First-principles data

2H-molybdenum ditelluride (space group P6₃/mmc, #194), interstitial P atom (Pᵢ) by DD-RSH-CAM => distance from the P atom to its nearest neighbour, Mo (charge +1) 2.29 Å, distance from the P atom to its nearest neighbour, Mo (charge 0) 2.30 Å